First-principles data

PBEsol predicts that the CrB-type TaB(0 1 0) surface (alt. termination) has a surface energy of 4.13 J/m².
r²SCAN+U gives Pb3Fe2F12 [P-1, triclinic] a bulk modulus of 41 GPa.
HSE06 predicts that chalcopyrite LiInSe2 has a computed least direct gap of 2.57 eV and a computed band gap with spin-orbit coupling of 2.45 eV. Measurements on LiInSe2 (Pna21) find a band gap of 2.86 eV.
r²SCAN+rVV10 gives Cs2Th2Te5 [Cmce, orthorhombic] a bulk modulus of 31 GPa.
r2SCAN predicts that TbWB4 [Pbam, orthorhombic] (remark: 4f moments left out) has a net magnetic moment of 0.00 μB per atom.
r2SCAN gives GaCr3S6 [P3m1, trigonal] a bulk modulus of 76 GPa.
r2SCAN predicts that Pd5Se8 [F-43m, cubic] has a bulk modulus of 62 GPa.
r2SCAN predicts that Mg3Zr2O7 [Cmcm] has a density of 4.26 g/cm³, an energy above competing phases of 180 meV/atom and a cohesive energy of 6.21 eV/atom.
r2SCAN predicts that IrGe [Pnma] has a density of 14.05 g/cm³, an energy above competing phases of -16 meV/atom, a cohesive energy of 5.82 eV/atom and a states at Fermi level of 0.52 per eV per atom.
r²SCAN+rVV10 gives GdRhZn4 [P-6m2] a net magnetic moment of 1.29 μB per atom.
r2SCAN gives CdIn2GeN4 [I-42m, tetragonal] a volume of 14.3 Å³ per atom.
AFQMC on the volume (with the RPA's size correction and r²SCAN+rVV10's curve) predicts that In2Te2S [Imm2, orthorhombic] has a bulk modulus by AFQMC of 24.2 GPa and a volume by AFQMC of 32.35 Å³ per atom.
r²SCAN+rVV10 predicts that La2SnS5 [Pbam, orthorhombic] has a volume of 22.5 Å³ per atom.
r2SCAN predicts that fluorite NpO2 has a formation energy of -3.69 eV per atom. Experiment gives it a formation enthalpy of -1074 kJ/mol (single crystal, 298.15 K).
r2SCAN predicts that L21 Cu2HfAl has a density of 9.45 g/cm³, an energy above competing phases of 14 meV/atom, a cohesive energy of 4.79 eV/atom and a states at Fermi level of 0.28 per eV per atom.
r2SCAN gives Zr2ZnC [P63/mmc] a shear modulus of 44 GPa and a Young's modulus of 116 GPa.